Computed values

According to DFT-HSE06, H_O in low-density a-InGaZnO$_4$ (5.24 g/cm³) (mean over 3 sites with 1 In + 1 Ga + 1 Zn around the site) (remark: a learned potential made the glass; not checked against measurements) has a min. hopping barrier (single hop), H moving among metals, charge state +1 of 0.93 eV.